Computed values

When PtPd₂ (I4/mmm, No. 139) is calculated with PBE, the mean density of states in a window of roughly ±0.2 eV centred on EF is 2.091 states/eV per atom and the average band velocity magnitude at EF is 2.863 10⁵ m/s.